Calculated properties

| Compound | Symmetry | System | Method | Remark | Result |
|---|---|---|---|---|---|
| a-GaZnO (Ga:Zn = 2:1) | - | Ga atom (with a share of the trapped electrons; neighbours O at 1.88, 1.89 and 1.95 Å; nearest metal Ga at 2.62 Å; 1.5 Å from the defect) at an O vacancy (charge 0; the missing O was bonded to 2 Ga and 1 Zn; nearest metals Ga at 1.5 Å, Ga at 1.5 Å, Zn at 2.3 Å, Ga at 2.9 Å and Ga at 3.3 Å) | LAK ΔSCF on r²SCAN geometries | not checked against measurements; a learned potential made the glass | Ga 2p XPS binding energy shift vs. the mean over Ga atoms in the defect-free film -0.31 eV |
| SiH3N(CH3)2 adsorbed on Si-terminated CoSi2(111) precovered with 2.7 Me-amd per nm² | - | 1.49 nm² cell, Me-amd: N,N'-dimethylacetamidinate | RPBE//rev-vdW-DF2 | the same calculation in rev-vdW-DF2 missed its lab check on clean surfaces; an adsorbed state may be short-lived; the layer has a lower arrangement that the search missed; the clean surface's cell may differ in width; it binds differently on the clean surface | coverage-induced change in adsorption energy from the clean surface (positive if weaker) 0.35 eV |
| monoclinic ZrO2 | P21/c, monoclinic | complex of substitutional hafnium on the zirconium site and substitutional gallium on the zirconium site, charge 0, spin 1/2, about C1 symmetry, nucleus: Zr with 7 O at 2.05 to 2.29 Å, 2.29 Å from the atom with the most spin | DD-PBE0 on HSE06 geometries | a lower, rearranged state exists; the isotropic part lacks core polarization | b(⁹¹Zr) (axial hf coupling, A∥ = a + 2b) 0.55 MHz |
| OH-terminated amorphous HfO2 (6.7 OH nm⁻²) | - | Hf atom (in C4H13HfN2O; bonded to 2 N and O, and to 2 O of the surface) of the adsorbed product of the step O-Hf(NMe2)3* + H2O → O-Hf(NMe2)2(OH)* + HNMe2 (earlier: Hf(NMe2)4 binds at O-H and loses NMe2 as HNMe2), θ = 0.84 nm⁻² | r²SCAN+rVV10 | one small patch, and a learned potential made the glass; the product may have lower forms | shortest Hf–N bond 2.04 Å; maximum bond distance r_max(Hf–N) 2.23 Å; hafnium–oxygen bond length 2.10 Å; smallest r(Hf–O) to a substrate atom 1.89 Å; longest Hf–O(surf) bond length 2.18 Å; vertical offset Δz from the highest non-H atom of the pre-adsorption surface 0.0 Å |
| otherwise H-covered Si(001)-2×1 | - | reaction GeCl3* + H* → GeCl2* + HCl(g) (elimination from an adsorbed fragment; the group's Cl leaves with the other site's H) at the two atoms of one dimer (Si-GeCl3 and Si-H), 2.36 nm² cell | r²SCAN+rVV10 | the saddle may be that of another motion | TS bond length of the new Cl-H bond 1.35 Å; saddle-point distance R(Ge···Cl) of the bond broken in the reaction 5.49 Å; saddle-point distance R(Si···H) of the bond broken in the reaction 2.19 Å |
| HCOOH* → COOH* + H* on Ru(0001) already carrying 2.9 × 10¹⁴ CH2CHCH2/cm² | - | 1.02 nm² surface supercell | RPBE//rev-vdW-DF2 | - | transition-state energy relative to the adsorbed reactant 0.86 eV; activation energy of the reverse reaction from the separately adsorbed products 1.10 eV; transition-state destabilisation relative to the clean surface, both energies referenced to the gas (positive = less stable) 0.55 eV |
| β-Si3N4(0001) with 6.0 NH2 and 6.0 NH per nm² | - | band of the antisymmetric Si-N stretch of N bonded to Hf and two Si (one mode per cell) at the reacting site before the step N-H* + N-HfCl3* → (N)2HfCl2* + HCl (earlier: HfCl4 binds at N-H and loses Cl as HCl), 1.5 nm² cell | GGA-PBEsol | such values missed their lab check in r2SCAN+rVV10 | wave number (harmonic) 1032 cm^-1 |
| α-cristobalite SiO2(101) surface with 4.9 single silanol groups/nm² | - | reaction O-H* + Si(OMe)4 + H2O → O-Si(OMe)3* + MeOH + H2O (first ligand exchange), 1.63 nm² surface cell | r²SCAN+rVV10 | the saddle covers only part of the step | change in the supercell dipole moment along the outward surface normal from the pre-reaction surface to the TS 0.73 e Å |
| a-GaZnO (Ga:Zn = 5:1) | - | O atom (bonded to 2 Ga and 1 Zn; 2.87 Å from the defect) at an O vacancy holding one H (charge -1; as H on metal; the missing O was bonded to 3 Ga; nearest metals Ga at 1.6 Å, Ga at 1.7 Å, Ga at 2.2 Å, Ga at 3.2 Å and Ga at 3.3 Å) | HSE06 on r²SCAN geometries | such values missed their lab check; a learned potential made the glass; metals trap two of the electrons | nuclear quadrupole coupling constant C_Q of ¹⁷O 5.94 MHz |
| *CH3C(O)O → *CH2C(O)O + *H over Pt(111) | - | - | r²SCAN+rVV10//rev-vdW-DF2 | the same calculation in rev-vdW-DF2 missed its lab check | transition-state energy relative to the adsorbed reactant 1.34 eV |
| Mo diffusion in the fcc Ir matrix, away from grain boundaries | - | - | r²SCAN | this method missed its lab check | energy barrier for migration of the pair formed by Mo on an Ir site and an Ir vacancy 3.04 eV |
| 2H-AlN | - | complex of an aluminum vacancy and substitutional zirconium on the aluminum site, charge -1, spin 1/2, about C1 symmetry, nucleus: Al with 4 N at 1.87 to 1.89 Å, 1.87 Å from the atom with the most spin | HSE | - | net spin within the atom's Voronoi cell 0.002 electrons; Ns↑ − Ns↓ in the atom's PAW sphere -0.003 electrons; p-orbital spin population in the atom's PAW sphere -0.005 electrons; d-orbital spin population in the atom's PAW sphere 0.005 electrons |
| rutile SnO2 | - | substitutional technetium on the tin site, spin magnetic moments of 2 and 3 μB in charge states +1 and 0, respectively | DD-r²SCAN | - | E(+/0) - E_VBM 1.77 eV; E_CBM - E(+/0) 2.22 eV |
| bare C54-TiSi2(001) | - | Mo atom (in C6MoO5; bonded to 6 C) of reacted Mo(CO)6 (split into C6MoO5 (on Si and Ti) and O (on Si and Ti)), coverage 0.64 per nm² | PBEsol ΔSCF on r²SCAN+rVV10 geometries | its lab check passed, but had no case like this; the thin slab distorts; the surface is metastable, as it has a lower form; its calibration, in a metal, may not carry over; other products may be lower; less sure for a transition metal in a compound | Mo 3d5/2 binding energy (referenced to the Fermi level, calibrated to one measured line) 228.18 eV |
| interstitial O in non-crystalline Ga-Zn oxide of metal ratio Ga:Zn = 1:1 | - | site-averaged | HISS | a learned potential made the glass; not checked against measurements; a lower hop is often missed | lowest single-hop barrier (charge -2, the spare oxide ion moves on) 0.90 eV |
| antiparallel bilayer of GaSe-type InS sliding from AbbA BaaB to AbbA CbbC stacking | - | stacking sequence read from the bottom up, capital letters denote anions | r²SCAN+rVV10 | not checked against measurements | interlayer binding energy (in AbbA BaaB stacking) 15.19 meV/Å²; sliding barrier height leaving AbbA BaaB stacking 21.17 meV per unit cell; sliding barrier per area (out of AbbA BaaB stacking) 1.644 meV/Å²; interlayer sliding barrier from the AbbA CbbC stacking 16.27 meV per unit cell; peak interlayer shear stress (out of AbbA BaaB stacking) 343 MPa |
| gaseous Ru(allyl) | - | name: (allyl)ruthenium | ωB97M-V//ωB97X-D3(BJ) | a ground state's spin is unsure; spin-contaminated; lacks the spin-orbit correction | proportion of Ru 5s character in the extra electron's orbital in the optimised anion structure 72 %; proportion of Ru 4d character in the extra electron's orbital in the optimised anion structure 5 %; portion of the geometry-optimised anion's extra-electron orbital falling outside the shells occupied in the free atoms 19 %; root-mean-square (RMS) radius of the orbital occupied by the extra electron in the geometry-optimized anion 2.9 Å |
| TiN | Fm-3m | Sb migration by the vacancy mechanism, on N's site, paired with a vacancy of N, rich limits set by the pure elements or spontaneous vacancies, ignoring other compounds | RPBE on r²SCAN geometries | the same calculation in r2SCAN missed its lab check; diffusion in real samples may be far faster | diffusion activation energy at the equilibrium vacancy concentration under Ti-rich conditions 2.48 eV; diffusion activation energy at the equilibrium vacancy concentration under N-rich conditions 4.25 eV |
| HCHO* → HCO* + H* on Mo(110) already carrying 4.5 × 10¹⁴ N(CH3)2/cm² | - | 1.12 nm² surface supercell | RPBE//rev-vdW-DF2 | the layer rearranges into a higher form than its reference, and a lower one may exist | transition-state energy relative to the adsorbed reactant 0.58 eV; activation energy of the reverse reaction from the separately adsorbed products 0.99 eV; transition-state destabilisation relative to the clean surface, both energies referenced to the gas (positive = less stable) 0.98 eV |
| intergranular diffusion of Al along the Σ9 (221)[1-10] symmetric tilt boundary in fcc Rh | - | - | RPBE | the same calculation in r2SCAN missed its lab check | Em of the substitutional Al–Rh vacancy pair along [1-10] 0.80 eV; Em of the substitutional Al–Rh vacancy pair along [11-4] 0.87 eV; Em of the Al interstitial/interstitialcy along [1-10] 0.68 eV; Em of the Al interstitial/interstitialcy along [11-4] 1.93 eV |
| decomposition of AlH(CH3)2* to Al(CH3)2* + H* over Al/Rh-terminated RhAl(110) in the presence of coadsorbed CH2CHCH2 (3.0 nm⁻²) | - | 1.01 nm² surface supercell | r²SCAN+rVV10//rev-vdW-DF2 | the same calculation in rev-vdW-DF2 missed its lab check on clean surfaces' barriers; the clean surface's value is doubtful | transition-state destabilisation relative to the clean surface, both energies referenced to the gas (positive = less stable) 0.07 eV |
| SiH2Cl adsorbed on Si-terminated tetragonal MoSi2(112) precovered with 8.1 Cl per nm² | - | 1.24 nm² cell | rev-vdW-DF2 | this method missed its lab check on clean surfaces; the surface itself rearranges; the layer rearranges into a higher form than its reference, and a lower one may exist; the layer has a lower arrangement that the search missed; may include a further rebuilding of the surface | ΔE_form with SiH4, HCl and H2 gases as the energy reference -0.45 eV |
| gaseous AsH2(NMe2) | - | name: (dimethylamino)arsine | binary-encounter-Bethe (BEB) theory on G0W0 levels//ωB97X-D3(BJ) | not checked against measurements | incident electron energy at maximum ionization cross section 68 eV |
| rutile TiO2 with 1 Sc for Ti and 1 P for Ti in 16 formula units | - | lowest arrangement found, stress-free, space group Fmm2, the ideal rutile cell's axes a ≤ b | r²SCAN+rVV10 | this method missed its lab check; functionals disagree on whether it's polar; the cell is polar, so this may be a frozen ferroelectric's response; undoped rutile TiO2 comes out much too soft | soft-mode frequency ωs in the a direction 44 cm^-1; soft-mode frequency along the b axis 44 cm^-1; frequency of the c-polarised soft phonon 37 cm^-1; fractional soft-mode contribution to ε_ion along a 0.34; relative weight of the soft mode in the phonon part of the permittivity (E ∥ b) 0.34; soft-mode share of the c-axis lattice permittivity 0.71 |
| pristine W(110) | - | C atom (bonded to H, 2 C and Ru; one of 4 alike) of intact adsorbed Ru(EtCp)2, θ = 0.88 nm⁻² | r²SCAN ΔSCF on r²SCAN+rVV10 geometries | its lab check passed, but had no case like this; partly dissociated, with a bond stretched by over 18%; a charge-transfer final state, so the main line may lie higher | C 1s binding energy (referenced to the Fermi level, calibrated to one measured line) 284.60 eV |
| wurtzite GaN | - | substitutional niobium on the gallium site, defect charge +1, electron spin 1/2, point symmetry ~C1 | r²SCAN on HSE06 geometries | - | integrated spin density summed over all Ga sites 0.10 electrons; integrated spin density summed over all N sites 0.17 electrons; integrated spin density summed over all Nb sites 0.73 electrons |
| a-InGaO (In:Ga = 1:5) | - | Ga atom (bonded to 5 O; 3.51 Å from the defect) at interstitial H (charge -1; as a hydroxyl; nearest metals Ga at 2.3 Å, Ga at 2.6 Å, In at 2.7 Å, Ga at 2.8 Å and Ga at 3.1 Å) | r²SCAN | such values missed their lab check; a learned potential made the glass; metals trap two of the electrons, and in HSE06 such forms are almost never as stable as charge +1 | ⁷¹Ga C_Q -10.7 MHz; ηQ 0.71 |
| the reaction NbCl5* → NbCl4* + Cl* on Si-terminated NbSi2(10-12) precovered with 13.7 Si per nm² | - | 1.53 nm² cell | harmonic transition-state theory on rev-vdW-DF2 | this method missed its lab check on clean surfaces' barriers; a ligand has nearly left the adsorbed molecule; the layer has a lower arrangement that the search missed; the surface itself rearranges; may be too fast, as any rise to the separated fragments isn't counted | log10 k_fwd (s⁻¹) at 200 °C 11.3; log10 k_fwd (s⁻¹) at 300 °C 11.5; log10 k_fwd (s⁻¹) at 400 °C 11.7 |
| a-GaZnO (Ga:Zn = 1:2) | - | O atom (bonded to 1 Ga and 2 Zn at 1.84 to 1.98 Å), defect-free, melt-quenched sample 6 | r²SCAN | such values missed their lab check; a learned potential made the glass | nuclear quadrupole coupling constant C_Q of ¹⁷O 4.32 MHz; ηQ 0.25 |
| amorphous In-Ga-Zn-O (In:Ga:Zn = 1:2:1) | - | O atom (bonded to 2 Ga and 2 Zn; 3.23 Å from the defect) at an O vacancy holding one H (charge -1; as H on metal; the missing O was bonded to 2 Ga and 1 Zn; nearest metals Ga at 1.4 Å, Ga at 2.1 Å, Zn at 2.6 Å, Ga at 2.9 Å and Ga at 3.1 Å) | LAK on r²SCAN geometries | such values missed their lab check; a learned potential made the glass; it may ionize in a larger cell; metals trap two of the electrons, and in HSE06 such forms are almost never as stable as charge +1 | nuclear quadrupole coupling constant C_Q of ¹⁷O -2.83 MHz |
| a-InZnO (In:Zn = 1:1) | - | random O atom, free of defects | r²SCAN with a full core hole | such values missed their lab check; a learned potential made the glass | O K-edge XAS onset energy averaged over 56 sites (at a cross section of 0.25 Mb, broadened by 1 eV, aligned to the experimental ZnO peak) 531.66 eV; 56-site minimum of the O K-shell photoabsorption threshold Eth (0.25 Mb crossing, 1 eV smearing, calibrated to the experimental ZnO peak position) 530.75 eV; O K-edge XANES onset energy (maximum across 56 sites, 0.25 Mb cross-section criterion, 1 eV broadening, energy scale aligned with the measured ZnO peak) 532.30 eV; O K-edge onset std. dev. (1σ, 56 sites) 0.38 eV; O K-edge absorption onset averaged over the 3 sites bonded to 2 In and 1 Zn (0.25 Mb threshold, 1 eV broadening, calibrated to the measured ZnO peak) 531.02 eV; O K-edge absorption onset averaged over the 20 sites bonded to 2 In and 2 Zn (0.25 Mb threshold, 1 eV broadening, calibrated to the measured ZnO peak) 531.80 eV |
| B diffusion along the coincidence interface of Ru(0001) with β-Si3N4(0001) | - | periodic interface cell with 25:3 surface cells, 30° between the lattices, Si3N4 strain 2.6% × 2.6% | r²SCAN | this method missed its lab check; an idealized interface | substitutional B energy relative to the most stable B site there 1.10 eV; ΔE(B_i) relative to the most stable B state there 0.00 eV |